{"formula": "ordered Mg0.5Zn0.5VO3", "sg": "Amm2, No. 38", "xc": "LDA+U", "largest local spin magnetic moment μ_spin [Bohr magnetons]": 0.748}